DFT results

At the DFT (r2SCAN) level, hexagonal Er8CoGa3 (P6_3mc) shows a shear modulus of 34.9 GPa, a Young's modulus of 88.4 GPa, a Poisson ratio of 0.27, a density of 9.30 g/cm³, a hydrostatic bulk modulus of 62.4 GPa and a universal anisotropy index of 0.49. At the DFT (r2SCAN) level, cubic Mg6Cu16Si7 (Fm-3m) shows a shear modulus of 64.9 GPa, a Young's modulus of 165 GPa, a Poisson ratio of 0.28, a density of 5.81 g/cm³, a hydrostatic bulk modulus of 123 GPa and a universal anisotropy index of 0.10. In the lab, Mg6Cu16Si7 (Fm-3m) shows a density of 5.57 g/cm³ (Th6Mn23 type).